Simulation summary

Formula  System  Method  Remark  E_TS relative to the separated reactants [eV]  Activation energy E_a referenced to the adsorbed state [eV]
amorphous HfO2 with 6.7 OH per nm²  reaction [C3H3N2]H* + HfCl4 → [C3H3N2]HfCl3* + HCl at a full inhibitor layer of imidazole (bound by imidazole + OH* → C3H3N2* + H2O; 3.3 per nm²), 1.19 nm² cell  optB88-vdW//r2SCAN+rVV10  not checked against measurements; an unconfirmed saddle; one patch of a glass that a learned potential made  -0.06  2.14